Calculated properties

Compound & Space group & Method & Result \\
\hline
SrLaAgGe & F-43m & DFT (r2SCAN) & volumetric mass density 6.116 g/cm^3; avg. NN distance r$_{NN}$ 3.299 Å; a-axis length 7.618 Å; mean bond length between the Ge site and its 8 nearest neighbours 3.299 Å \\
K$_{5}$AuBi$_{2}$ & R-3m & hybrid DFT (HSE06) & volumetric mass density 4.285 g/cm^3; avg. NN distance r$_{NN}$ 3.308 Å; a-axis length 6.069 Å; cell parameter along the c axis 29.54 Å; average distance from the Bi site to its first coordination shell 2.735 Å \\
ordered Ga$_{0.5}$Al$_{1.5}$AsBi & P3m1 & DFT (r2SCAN) & volumetric mass density 5.460 g/cm^3; avg. NN distance r$_{NN}$ 2.545 Å; a-axis length 4.240 Å; cell parameter along the c axis 14.03 Å; mean bond length between the Bi site and its 4 nearest neighbours 2.688 Å \\
MoRe$_{8}$ & I4/mmm & DFT (r2SCAN) & volumetric mass density 19.62 g/cm^3; avg. NN distance r$_{NN}$ 2.683 Å; a-axis length 9.311 Å; cell parameter along the c axis 3.096 Å; mean bond length between the Re site and its 14 nearest neighbours 2.864 Å \\
TlCdRhBr$_{6}$ & P312 & hybrid DFT (HSE06) & volumetric mass density 4.948 g/cm^3; avg. NN distance r$_{NN}$ 2.618 Å; a-axis length 6.890 Å; cell parameter along the c axis 7.338 Å; mean bond length between the Br site and its 2 nearest neighbours 2.636 Å \\
ordered PbGe$_{0.5}$Si$_{0.5}$Se$_{4}$ & C2/m & DFT (r2SCAN) & volumetric mass density 6.130 g/cm^3; avg. NN distance r$_{NN}$ 2.493 Å; a-axis length 13.26 Å; lattice parameter b 7.184 Å; cell parameter along the c axis 6.563 Å; conventional unit cell angle β 96.18 ° \\
Ca$_{2}$PoTe & P4/mmm & DFT (r2SCAN) & volumetric mass density 5.134 g/cm^3; avg. NN distance r$_{NN}$ 3.230 Å; mean interatomic distance between polonium and its 6 nearest neighbouring atoms 3.230 Å; mean interatomic distance between tellurium and its 6 nearest neighbouring atoms 3.230 Å \\
YSc3Zn4 & P4/mmm & DFT (r2SCAN) & volumetric mass density 5.160 g/cm^3; avg. NN distance r$_{NN}$ 2.906 Å; a-axis length 4.791 Å; cell parameter along the c axis 6.804 Å; mean bond length between the Zn site and its 14 nearest neighbours 3.134 Å \\